[HISS] Zr2Si in #140, niobium on the silicon site (Nb(Si)), substitution level 1/8: N(E) within ~0.4 eV of E_F = 0.513 states/eV per atom